DFT results

We ran LAK on r2SCAN geometries on an O atom (bonded to 1 In and 3 Zn; 3.54 Å from the defect) at interstitial H (charge +1; as a hydroxyl; nearest metals Zn at 2.5 Å, Zn at 2.5 Å, In at 2.7 Å, Ga at 3.0 Å and Ga at 3.0 Å) in InGaZnO₄ (amorphous, quench rate = 270 K/ps) (remark: such values missed their lab check; a learned potential made the glass) and found that its quadrupole coupling C_Q of ¹⁷O is 1.93 MHz.